Computed values

Crystal  Symmetry  Case  Method  Lattice constant a [Å]  Lattice constant b [Å]  Lattice constant c [Å]  Density [g/cm³]  Mean distance to the nearest neighbour [Å]  Shortest distance from Hf to its first shell of neighbours [Å]
NiIr2HfSi4  Pm, no. 6  under biaxial strain of +0.8% in the (010) plane  DFT (PBE)  5.047  3.730  6.422  10.23  2.394  2.649